According to rev-vdW-DF2, monoclinic Mo2GeSe6 in C2/m (on the lattice of Mo2PtSe6) has a density of states within about 0.2 eV of the Fermi level of 0.334 states/eV per atom.
At the HSE06 level, ScTiZr6 in P-6m2 shows a density of states within about 0.2 eV of the Fermi level of 0.485 states/eV per atom.
According to r2SCAN, tetragonal Mn2CeBaO6 in P4/mmm has a density of states within about 0.2 eV of the Fermi level of 0.523 states/eV per atom, a spin polarisation near the Fermi level of 100 % and a largest spin moment on one atom of 3.457 μB.
According to HSE06, trigonal Hg2MgSe3 in P-3m1 has a density of states within about 0.2 eV of the Fermi level of 0.277 states/eV per atom.